Calculated properties

- tantalum mononitride [No. 187], Ga on the Ta site, chemical potentials bounded by the elemental phases or spontaneous vacancy formation, competing compounds not considered: RPBE on r2SCAN geometries (remark: not checked against measurements) solution energy (Ta-rich, Ga from bulk Ga) 3.79 eV, solution energy (N-rich, Ga from bulk Ga) 1.90 eV